Crystal & Symmetry & Case & Method & Remark & Result \\
\hline
As1 Cl1 Se1 & P3m1, no. 156 & - & rev-vdW-DF2 & - & length of lattice vector a 3.727 angstrom; lattice constant c 5.993 angstrom; mass density 4.362 g/cm^3; mean nearest-neighbour (NN) spacing 2.650 angstrom \\
Au1 Ge1 Sc1 & F$\bar{4}$3m, no. 216 & - & HSE12 & - & calculated E$_{gap}$ 0.64 eV \\
Pd1 Si2 & I4/mcm, no. 140 & - & PBEsol+DMFT & - & maximum long-time d-shell magnetic moment in the paramagnetic phase 0.008 Bohr magnetons; largest equal-time local magnetic moment of any d shell 0.794 Bohr magnetons; mass enhancement m*/m 1.010 \\
ordered Mg$_{0.6}$Zn$_{0.4}$O & Immm, no. 71 & under an applied pressure of 6 GPa & DFT-r2SCAN & - & length of lattice vector a 2.964 angstrom; b-axis lattice constant 4.182 angstrom; lattice constant c 14.79 angstrom; mass density 5.138 g/cm^3; mean nearest-neighbour (NN) spacing 2.076 angstrom; shortest Zn–neighbor distance in the first coordination shell 2.091 angstrom \\
Cd1 Ga1 Ni2 & P4/mmm, no. 123 & - & r2SCAN+rVV10 & - & density of electronic states g(E) within roughly 0.2 eV on either side of the Fermi level 0.524 states/eV per atom; Fermi-surface average of v$_{F}$ 5.359 10⁵ m/s \\
ordered Mo$_{0.5}$W$_{0.5}$Pt$_{5}$ & C2/m, no. 12 & - & AM05 & doubtful: it includes the strain energy of another functional's geometry & energy of mixing ΔE$_{mix}$ (reference states: WPt$_{5}$ and MoPt$_{5}$, both in space group Cmmm) -0.369 meV/atom \\
C1 Si3 Sn1 & Cm, no. 8 & - & AM05 & - & average volume per atom 17.9 Å3/atom \\
Ba3 S4 Sn1 & Pmm2, no. 25 & under an applied pressure of 2 GPa & DFT-PBEsol & - & average volume per atom 27.7 Å3/atom \\